Within HSEsol, a (10-10)-oriented surface of NbMoCo4 in P-3m1, #164 (8.1 Å film) (remark: doubtful) is found to have a net magnetic moment of 1.16 μB/atom.

Within DFT (PBEsol), a (10-10)-oriented slab of Ca3MnGa3Ge2 (about 12 Å thick (on the ordered crystal's own axes)) is found to have a net magnetic moment of 0.38 μB/atom.

Within DFT (r2SCAN), a (101)-oriented surface of Co3PdNi2 in P4/mmm, #123 (4.9 Å film) is found to have a net magnetic moment of 1.29 μB/atom.

Within HISS, TbSeO3Cl in Pnma is found to have a net magnetic moment of 1.00 μB/atom.

Within sX-LDA, Cr2O3 in Immm, #71 (remark: not the ground state) is found to have a net magnetic moment of 1.20 μB/atom.

The (001) surface of Rh4Co in C2/m (11.2 Å film) was studied in DFT (r2SCAN), where its net magnetic moment equals 0.76 μB/atom.

A (001)-oriented slab of Pt2Cu (about 11 Å thick, with Ni for the outermost Pt) was studied in DFT-LDA, where its net magnetic moment equals 0.25 μB/atom.

Within DFT (PBEsol), a (110) film of IrRh4 (about 8 Å thick ({210} on the underlying cubic axes), with Co for the outermost Rh) is found to have a net magnetic moment of 0.45 μB/atom.

Within DFT (r2SCAN), the (100) surface of AgCuF3 in Pnma (5.5 Å film) (remark: doubtful) is found to have a net magnetic moment of 0.20 μB/atom.

Within BEEF-vdW, a (100)-oriented surface of TiV2Mn in Immm, #71 (4.4 Å film) (remark: doubtful) is found to have a net magnetic moment of 0.50 μB/atom.

Within hybrid DFT (HSE06), the (110) surface of MnFe2Ni3 in Amm2 (6.1 Å film) is found to have a net magnetic moment of 2.07 μB/atom.

TlNiGaF6 in P312, #149 was studied in HISS, where its net magnetic moment equals 0.22 μB/atom.